Computed values

ZnBeGe₂N₄ in I4̄, Mn_{Zn} defect; r2SCAN with HSE06 band edges; transition level above valence band (+3/+2) 0.20 eV; transition level below conduction band (+3/+2) 3.63 eV; transition level above valence band (+2/+1) 0.53 eV; transition level below conduction band (+2/+1) 3.30 eV; transition level above valence band (+1/0) 1.23 eV; transition level below conduction band (+1/0) 2.60 eV
CaTe₂O₅ in P2₁/c, La_{Ca} defect; r2SCAN with HSE06 band edges; transition level above valence band (+1/0) 3.48 eV; transition level below conduction band (+1/0) 1.23 eV
CaGa₂P₂ in P6₃/mmc, C_{P} defect, under the most favorable growth conditions for the defect; r2SCAN with HSE06 band edges; formation energy with Fermi level at valence band top (charge 0) 1.31 eV; formation energy with Fermi level at valence band top (charge -1) 1.32 eV
monoclinic zirconium dioxide, Y_{Zr}-F_{O} complex; HSE; binding energy (positive if they attract) (F_O(+1) + Y_Zr(0) → F_O–Y_Zr(+1)) 0.23 eV; binding energy (positive if they attract) (F_O(+1) + Y_Zr(-1) → F_O–Y_Zr(0)) 0.44 eV; binding energy (positive if they attract) (F_O(0) + Y_Zr(-1) → F_O–Y_Zr(-1)) 0.33 eV
disilicon dinitride oxide (Si₂N₂O) in Cmc2₁, B_{Si}-B_{Si} complex; PBE0 (remark: the host may rearrange around B_Si–B_Si(0)); binding energy (positive if they attract) (B_Si(0) + B_Si(0) → B_Si–B_Si(0)) 1.26 eV
Ca₄ZrTi₃Si₄O₂₀(011̄) in P1̄, terminated by O over O and Ca₂Si₂O₂, from the bulk band edges; HSE; ionization energy 8.79 eV
LiGaAs₂O₇(001) in C2, terminated by half a layer of LiGa over O, from the bulk band edges; HSE; ionization energy 9.76 eV
wurtzite gallium nitride in P6₃mc, Ge_{Ga}-Al_{Ga} complex; HSE; binding energy (positive if they attract) (Fermi level at the valence band's top) -0.01 eV; binding energy (positive if they attract) (Fermi level at mid-gap) -0.01 eV; binding energy (positive if they attract) (Fermi level at the conduction band's bottom) -0.01 eV; binding energy (positive if they attract) (between neutral defects) -0.01 eV
hafnium disulfide (HfS₂) in P6₃/mmc, Nb_{Hf} defect, under the most favorable growth conditions for the defect; r2SCAN+rVV10 with HSE06 band edges; formation energy with Fermi level in mid gap 0.76 eV
Mg₆Se₅S in C2/m, Se_{S} defect, under the most favorable growth conditions for the defect; r2SCAN with HSE06 band edges; formation energy with Fermi level in mid gap -0.05 eV
IrGe₄(101̄1) in P3₁21, terminated by Ge over 2 Ge; r²SCAN; work function 4.61 eV
(V₀.₈₇₅Fe₀.₁₂₅)₂O₃ in C2/c, random solid solution; r2SCAN+U; mean nearest neighbour distances (V–O) 2.03 Å; mean nearest neighbour distances (Fe–O) 2.05 Å